First-principles data

orthorhombic BaCl₂ (space group Pnma, No. 62); r2SCAN+D3(BJ); energy relative to the P-62m phase -2.32 meV atom⁻¹
antiperovskite Ca3NBi (space group Pm-3m); GGA-PBEsol; incompressibility 59 GPa
GeTi₂O₆ (space group C2, No. 5); GGA-PBE; E_form -2.56 eV/atom
SnPd₂Li (space group Fm-3m, No. 225); optB88-vdW; E_form -0.65 eV/atom